First-principles data

| Compound | System | Functional | Remark | Minimum Ni–Al bond length [Å] | max. Ni-Al bond distance [Å] | Shortest Ni–Ni bond length [Å] | Largest bond length d(Ni–Ni) [Å] | Length of the Ni-Ga bond to the adsorbed species [Å] |
|---|---|---|---|---|---|---|---|---|
| clean NiAl(110) slab | surface Ni atom (bonded to 6 Al and 4 Ni, and to Ga of the adsorbate; 0.2 Å below the adsorbate-free surface's top heavy atom) beside reacted GaCl3 (split into Cl2Ga (on Al and Ni) and Cl (on Al and Ni)), adsorbed at a surface density of 1.08 × 10¹⁴ per cm² | r2SCAN+rVV10 | other products may be lower | 2.41 | 2.59 | 2.76 | 2.82 | 2.25 |